## Rh(Me-amd)(CO)2 adsorbed on Rh(111) precovered with 15.9 Zn per nm², 1.57 nm² cell, Me-amd: N,N'-dimethylacetamidinate
rev-vdW-DF2 results
remark: this method missed its lab check on clean surfaces; a ligand is bound by another atom than usual
ΔE_ads relative to the clean surface (positive = weaker adsorption): 2.24 eV

## COOH* on C₆H₆-precovered Mo(321), 1.2 C₆H₆ nm⁻², 1.67 nm² cell
optB88-vdW//rev-vdW-DF2 results
remark: the same calculation in rev-vdW-DF2 missed its lab check on clean surfaces; the clean surface's cell may differ in width
ΔE_ads relative to the clean surface (positive = weaker adsorption): -0.06 eV

## adsorbed I atom on the (0001) surface of Ru precovered with 1.3 C6H5C2H5 per nm², 1.59 nm² cell, PhEt: ethylbenzene
optB88-vdW//rev-vdW-DF2 results
remark: the same calculation in rev-vdW-DF2 missed its lab check on clean surfaces; the clean surface's cell may differ in width
ΔE_ads relative to the clean surface (positive = weaker adsorption): 0.14 eV

## CH₃CH₂I(ads) on Ir(111) (1.9 CH3C5H4/nm² preadsorbed), 1.61 nm² cell
optB88-vdW//rev-vdW-DF2 results
remark: the same calculation in rev-vdW-DF2 missed its lab check on clean surfaces; the clean surface's cell may differ in width
ΔE_ads relative to the clean surface (positive = weaker adsorption): 0.08 eV

## adsorbed MoO₂Br₂ on tetragonal MoSi₂(112) (Si termination, 7.3 H/nm² preadsorbed), 1.24 nm² cell
rev-vdW-DF2 results
remark: this method missed its lab check on clean surfaces; the surface itself rearranges; the layer rearranges into a higher form than its reference, and a lower one may exist; an adsorbed state may be short-lived
ΔE_ads relative to the clean surface (positive = weaker adsorption): 0.14 eV

## Si2H6 adsorbed on Co/Si-terminated CoSi(100) precovered with 3.2 Me-amd per nm², 1.56 nm² cell, Me-amd: N,N'-dimethylacetamidinate
r²SCAN+rVV10//rev-vdW-DF2 results
remark: the same calculation in rev-vdW-DF2 missed its lab check on clean surfaces; it may split as it lands; an adsorbed state may be short-lived; the layer has a lower arrangement that the search missed; the slab's lower magnetic state isn't used; the clean surface's cell may differ in width
ΔE_ads relative to the clean surface (positive = weaker adsorption): 1.30 eV

## adsorbed Si₃H₈ on the mixed Ru/Si-terminated (110) surface of CsCl-type RuSi with a precoverage of 7.2 Cl atoms per nm², 0.97 nm² cell
rev-vdW-DF2 results
remark: this method missed its lab check on clean surfaces; the surface itself rearranges; the layer rearranges into a higher form than its reference, and a lower one may exist; it may split as it lands; an adsorbate has partly split; the clean surface was searched harder than the layer
ΔE_ads relative to the clean surface (positive = weaker adsorption): 1.66 eV

## SiH₂CH₃ adsorbed on Si-terminated CoSi₂(111) carrying 3.4 preadsorbed C2H5C5H4 per nm², 1.49 nm² cell
RPBE//rev-vdW-DF2 results
remark: the same calculation in rev-vdW-DF2 missed its lab check on clean surfaces; the layer has a lower arrangement that the search missed; the clean surface's cell may differ in width
ΔE_ads relative to the clean surface (positive = weaker adsorption): 0.52 eV